Q: What does r2SCAN+D3(BJ) give for a 2D sheet of CdCl2-type CdBr2 (N = 5 layers)?
A: The mean distance to the closest neighbouring atom is 2.787 Å, the z_max − z_min of the atomic positions is 28.49 Å and the mean interlayer distance is 6.335 Å.

Q: What does DFT-r2SCAN give for the (11-20) surface of Ni3Au2CuSn6 (P-31m) (3.5 Å film)?
A: The mean distance to the closest neighbouring atom is 2.577 Å, the slab thickness between the outermost nuclei is 3.009 Å and the min. internuclear distance is 2.547 Å.

Q: What does DFT-r2SCAN give for the (110) surface of LiScPdGe (F-43m) (8.8 Å film)?
A: The mean distance to the closest neighbouring atom is 2.600 Å, the slab thickness between the outermost nuclei is 9.336 Å and the min. internuclear distance is 2.503 Å.

Q: What does DFT-r2SCAN give for a (010)-oriented surface of Ta2NbAsP2 (Amm2) (19.9 Å thick)?
A: The mean distance to the closest neighbouring atom is 2.528 Å, the slab thickness between the outermost nuclei is 18.93 Å and the min. internuclear distance is 2.435 Å.

Task: estimate the DFT-HSE06 result for a (11-20)-oriented surface of SrCoAsO6 (P312) (7.3 Å thick).
Answer: mean distance to the closest neighbouring atom 1.802 Å, slab thickness between the outermost nuclei 6.702 Å and min. internuclear distance 1.626 Å

Q: What does DFT-HSE06 give for a (11-20)-oriented surface of ScInSe2 (R-3m) (3.9 Å thick)?
A: The mean distance to the closest neighbouring atom is 2.709 Å, the slab thickness between the outermost nuclei is 2.166 Å and the min. internuclear distance is 2.572 Å.

Q: What does DFT-PBEsol give for a (001)-oriented surface of CoNi2 (Immm) (3.7 Å thick)?
A: The mean distance to the closest neighbouring atom is 2.325 Å, the slab thickness between the outermost nuclei is 2.282 Å and the min. internuclear distance is 2.282 Å.

Task: estimate the DFT-r2SCAN result for a (010)-oriented surface of TaW2Mo (Imm2) (6.7 Å thick).
Answer: mean distance to the closest neighbouring atom 2.716 Å, slab thickness between the outermost nuclei 4.519 Å and min. internuclear distance 2.689 Å

Task: estimate the DFT-PBEsol result for a (110)-oriented surface of half-Heusler ErPtSb (4.6 Å thick).
Answer: mean distance to the closest neighbouring atom 2.671 Å, slab thickness between the outermost nuclei 2.526 Å and min. internuclear distance 2.661 Å

Q: What does DFT-r2SCAN give for the (010) surface of Zr2NiCu (P21/m) (6.2 Å film)?
A: The mean distance to the closest neighbouring atom is 2.575 Å, the slab thickness between the outermost nuclei is 4.388 Å and the min. internuclear distance is 2.480 Å.

Task: estimate the DFT-r2SCAN result for a (010)-oriented surface of Pd5Sn2 (Ibam) (12.5 Å thick).
Answer: mean distance to the closest neighbouring atom 2.654 Å, slab thickness between the outermost nuclei 11.75 Å and min. internuclear distance 2.594 Å

Q: What does DFT-PBEsol give for the (010) surface of CoCu2Al4 (Cm) (6.9 Å film)?
A: The mean distance to the closest neighbouring atom is 2.442 Å, the slab thickness between the outermost nuclei is 5.587 Å and the min. internuclear distance is 2.329 Å.

Task: estimate the DFT-r2SCAN result for a (100)-oriented surface of Au2InSn (Pmmn) (6.4 Å thick).
Answer: mean distance to the closest neighbouring atom 2.775 Å, slab thickness between the outermost nuclei 4.390 Å and min. internuclear distance 2.737 Å

Q: What does r2SCAN+D3(BJ) give for a 2D sheet of Zr3NbSe8 (R-3m) (N = 2 layers)?
A: The mean distance to the closest neighbouring atom is 2.644 Å, the z_max − z_min of the atomic positions is 9.579 Å and the mean interlayer distance is 6.357 Å.

Q: What does DFT-PBEsol give for a (110) film of LaO (about 10 Å thick, with Lu for the outermost La)?
A: The mean distance to the closest neighbouring atom is 2.182 Å, the z_max − z_min of the atomic positions is 8.346 Å and the nearest-neighbour distance from a substitution site to the rest of the slab is 2.040 Å.

Task: estimate the DFT-PBEsol result for a (110)-oriented surface of Fe3Co3Pt2Ni2 (P4mm) (5.9 Å thick).
Answer: mean distance to the closest neighbouring atom 2.417 Å, slab thickness between the outermost nuclei 4.121 Å and min. internuclear distance 2.331 Å

Q: What does DFT-PBEsol give for a (100)-oriented film of GeTe (~12 Å thick, outermost Ge replaced by Cd)?
A: The mean distance to the closest neighbouring atom is 2.880 Å, the z_max − z_min of the atomic positions is 9.309 Å and the nearest-neighbour distance from a substitution site to the rest of the slab is 2.878 Å.

Q: What does DFT-r2SCAN give for the (010) surface of ZrTiPt2Si2 (Pmc21) (7.4 Å film)?
A: The mean distance to the closest neighbouring atom is 2.509 Å, the slab thickness between the outermost nuclei is 6.079 Å and the min. internuclear distance is 2.355 Å.

Task: estimate the DFT-r2SCAN result for a (100)-oriented surface of TaNbWSi6 (Fmm2) (4.6 Å thick).
Answer: mean distance to the closest neighbouring atom 2.535 Å, slab thickness between the outermost nuclei 2.779 Å and min. internuclear distance 2.505 Å

Q: What does DFT-r2SCAN give for the (10-10) surface of Sc3Au2CuZn3 (P-62m) (6.1 Å film)?
A: The mean distance to the closest neighbouring atom is 2.602 Å, the slab thickness between the outermost nuclei is 4.423 Å and the min. internuclear distance is 2.496 Å.

Q: What does DFT-r2SCAN give for the (110) surface of KNa4I5 (I4/mmm) (9.8 Å film)?
A: The mean distance to the closest neighbouring atom is 3.188 Å, the slab thickness between the outermost nuclei is 7.126 Å and the min. internuclear distance is 3.115 Å.

Task: estimate the DFT-r2SCAN result for the (001) surface of Ti2Sn (Cmcm) (6.6 Å film).
Answer: mean distance to the closest neighbouring atom 2.825 Å, slab thickness between the outermost nuclei 4.631 Å and min. internuclear distance 2.778 Å

Task: estimate the DFT-r2SCAN result for a (010)-oriented surface of TiMo6 (Fmmm) (11.1 Å thick).
Answer: mean distance to the closest neighbouring atom 2.669 Å, slab thickness between the outermost nuclei 9.144 Å and min. internuclear distance 2.623 Å

Task: estimate the DFT-r2SCAN result for the (11-20) surface of Ag3Al (R-3m) (4.3 Å film).
Answer: mean distance to the closest neighbouring atom 2.701 Å, slab thickness between the outermost nuclei 2.875 Å and min. internuclear distance 2.661 Å

Q: What does DFT-PBEsol give for a (110)-oriented film of W2PtPd3 (≈9-Å-thick layer with the outermost Pd substituted by Ni, indices in the ordered crystal's lattice basis)?
A: The mean distance to the closest neighbouring atom is 2.572 Å, the z_max − z_min of the atomic positions is 6.686 Å and the nearest-neighbour distance from a substitution site to the rest of the slab is 2.502 Å.

Task: estimate the DFT-HSE06 result for a (101)-oriented surface of La2Hf2O5Se2 (I4/mmm) (8.0 Å thick).
Answer: mean distance to the closest neighbouring atom 2.252 Å, slab thickness between the outermost nuclei 7.015 Å and min. internuclear distance 1.939 Å

Task: estimate the DFT-PBEsol result for a (10-10)-oriented film of TiNbNi2Zn2 (~15 Å thick, outermost Ni replaced by Pd).
Answer: mean distance to the closest neighbouring atom 2.482 Å, z_max − z_min of the atomic positions 13.73 Å and nearest-neighbour distance from a substitution site to the rest of the slab 2.519 Å

Task: estimate the DFT-PBEsol result for a (001)-oriented film of HfGe (~10 Å thick, outermost Ge replaced by Pb).
Answer: mean distance to the closest neighbouring atom 2.681 Å, z_max − z_min of the atomic positions 9.112 Å and nearest-neighbour distance from a substitution site to the rest of the slab 2.861 Å

Q: What does DFT-r2SCAN give for the (110) surface of MgHfCuZn (F-43m) (9.0 Å film)?
A: The mean distance to the closest neighbouring atom is 2.674 Å, the slab thickness between the outermost nuclei is 7.073 Å and the min. internuclear distance is 2.600 Å.

Q: What does DFT-PBEsol give for a (10-10)-oriented surface of MnCo (P-3m1) (10.6 Å thick) (remark: doubtful)?
A: The mean distance to the closest neighbouring atom is 2.382 Å, the slab thickness between the outermost nuclei is 9.144 Å and the min. internuclear distance is 2.357 Å.

Task: estimate the DFT-r2SCAN result for the (100) surface of Sc3InN4 (Pmmn) (8.0 Å film).
Answer: mean distance to the closest neighbouring atom 2.153 Å, slab thickness between the outermost nuclei 6.543 Å and min. internuclear distance 2.062 Å

Task: estimate the DFT-HSE06 result for a (001)-oriented surface of K2TiBr4I2 (C2/m) (18.7 Å thick).
Answer: mean distance to the closest neighbouring atom 2.764 Å, slab thickness between the outermost nuclei 16.93 Å and min. internuclear distance 2.495 Å